Simulation summary

- Ta$_2$Pd$_3$Pt$_2$ intermetallic [No. 12]: r²SCAN electric field gradient asymmetry η at the tantalum nucleus 0.27, electric field gradient (EFG) V$_{zz}$ at platinum nuclei 9.29 ×10²¹ V/m², electric field gradient asymmetry η at the platinum nucleus 0.79
- RuRh$_2$Pt$_2$ intermetallic [No. 71]: r²SCAN electric field gradient asymmetry η at the ruthenium nucleus 0.10, electric field gradient (EFG) V$_{zz}$ at platinum nuclei 3.79 ×10²¹ V/m², electric field gradient asymmetry η at the platinum nucleus 0.92
- Ti$_2$RhPt$_5$ intermetallic [No. 55]: r²SCAN electric field gradient asymmetry η at the rhodium nucleus 0.18
- barium yttrium gold sulfide BaYAuS$_3$ [No. 63]: r²SCAN electric field gradient asymmetry η at the barium nucleus 0.16
- Co$_2$NiPt$_8$ intermetallic [No. 12]: r²SCAN electric field gradient asymmetry η at the cobalt nucleus 0.03
- palladium vanadium sulfide PdV$_4$S$_8$ [No. 119]: r²SCAN electric field gradient asymmetry η at the vanadium nucleus 0.88
- rhodium iridium arsenide RhIrAs$_6$ [No. 12]: r²SCAN electric field gradient asymmetry η at the rhodium nucleus 0.10, electric field gradient (EFG) V$_{zz}$ at iridium nuclei -2.38 ×10²¹ V/m², electric field gradient asymmetry η at the iridium nucleus 0.14, magnitude of C$_Q$(Ir) 46.9 MHz, highest pure quadrupole resonance frequency of iridium 23.5 MHz
- VWIrPt intermetallic [No. 47]: r²SCAN electric field gradient asymmetry η at the tungsten nucleus 0.29
- Y$_3$PtAl$_3$Sn$_2$ intermetallic [No. 189]: r²SCAN electric field gradient asymmetry η at the yttrium nucleus 0.28, electric field gradient (EFG) V$_{zz}$ at platinum nuclei -1.71 ×10²¹ V/m², electric field gradient asymmetry η at the platinum nucleus 0.00
- Ba$_2$Ga$_2$Sn intermetallic [No. 12]: r²SCAN electric field gradient asymmetry η at the tin nucleus 0.09
- Y$_4$CTe$_2$ [No. 12]: r2SCAN+rVV10 electric field gradient asymmetry η at the carbon nucleus 0.92, electric field gradient asymmetry η at the tellurium nucleus 0.33
- CuAu2Te4 [C2/m]: r²SCAN electric field gradient asymmetry η at the copper nucleus 0.16, electric field gradient (EFG) V$_{zz}$ at gold nuclei 2.07 ×10²¹ V/m², electric field gradient asymmetry η at the gold nucleus 0.50
- LiBa3Ir2O9 [P63/mmc]: r²SCAN electric field gradient asymmetry η at the lithium nucleus 0.30, electric field gradient (EFG) V$_{zz}$ at iridium nuclei 14.0 ×10²¹ V/m², electric field gradient asymmetry η at the iridium nucleus 0.26
- potassium silver mercury bromide K$_3$Ag$_3$HgBr$_8$ [No. 166]: r2SCAN+rVV10 electric field gradient asymmetry η at the silver nucleus 0.07
- La$_{12}$ScMg$_3$ intermetallic [No. 123]: r²SCAN electric field gradient asymmetry η at the scandium nucleus 0.00
- rubidium uranium iridium oxide RbUIrO$_6$ [No. 74]: r²SCAN electric field gradient asymmetry η at the rubidium nucleus 0.03, electric field gradient (EFG) V$_{zz}$ at iridium nuclei 20.9 ×10²¹ V/m², electric field gradient asymmetry η at the iridium nucleus 0.05
- W2RhPt2 [C2/m]: r²SCAN electric field gradient asymmetry η at the tungsten nucleus 0.32, electric field gradient (EFG) V$_{zz}$ at platinum nuclei 4.96 ×10²¹ V/m², electric field gradient asymmetry η at the platinum nucleus 0.40
- lanthanum iridium tin germanide La$_3$IrSn$_3$Ge$_2$ [No. 189]: r²SCAN electric field gradient asymmetry η at the lanthanum nucleus 0.03, electric field gradient (EFG) V$_{zz}$ at iridium nuclei 5.91 ×10²¹ V/m², electric field gradient asymmetry η at the iridium nucleus 0.00
- AgSbTeSe [No. 8], 121Sb Mössbauer spectroscopy: r2SCAN+rVV10 electric field gradient asymmetry η at the antimony nucleus 0.05
- FeCo$_6$Pt intermetallic [No. 12]: r²SCAN electric field gradient asymmetry η at the iron nucleus 0.69, electric field gradient (EFG) V$_{zz}$ at platinum nuclei 5.16 ×10²¹ V/m², electric field gradient asymmetry η at the platinum nucleus 0.54
- V$_2$Pt intermetallic [No. 69]: r²SCAN electric field gradient asymmetry η at the vanadium nucleus 0.34, electric field gradient (EFG) V$_{zz}$ at platinum nuclei 3.85 ×10²¹ V/m², electric field gradient asymmetry η at the platinum nucleus 0.45